DFT results

## the reaction Si2Cl6* → SiCl2SiCl3* + Cl* on Si-terminated tetragonal MoSi2(112) precovered with 16.9 Si per nm², 1.24 nm² cell
harmonic transition-state theory on rev-vdW-DF2 results
remark: this method missed its lab check on clean surfaces' barriers; the surface itself rearranges; the layer rearranges into a lower form than its reference; the layer has a lower arrangement that the search missed; counts from the reactant's rearranged layer; DFT didn't follow the whole path; may be too fast, as any rise to the separated fragments isn't counted
log10 of the forward rate constant in s⁻¹ (200 °C): 9.9
log10 of the forward rate constant in s⁻¹ (300 °C): 10.3
log10 of the forward rate constant in s⁻¹ (400 °C): 10.6